First-principles data

Q: What does hybrid DFT (HSE06) give for the C$_{\mathrm{O}}$–N$_{\mathrm{O}}$ pair in monoclinic HfO$_{2}$ (charge 0, spin 1/2, on the O site with 4 Hf at a mean 2.20 Å and the O site with 3 Hf at a mean 2.08 Å, about C1 symmetry, nucleus: Hf with 6 O at 2.07 to 2.19 Å and 1 N at 2.35 Å, 2.99 Å from the atom with the most spin) (remark: this charge is never the stable one; the isotropic part lacks core polarization)?
A: The isotropic ¹⁷⁷Hf hyperfine coupling a is 36.9 MHz and the axial ¹⁷⁷Hf hyperfine coupling b (A∥ = a + 2b) is 3.41 MHz.